{"formula": "Rb4CdV5O15Cl", "sg": "P4", "xc": "r2SCAN", "shear modulus [GPa]": 19.8, "Young's modulus [GPa]": 50.7, "Poisson ratio": 0.28, "density [g/cm³]": 3.51, "hydrostatic bulk modulus [GPa]": 29.1, "universal anisotropy index": 1.8}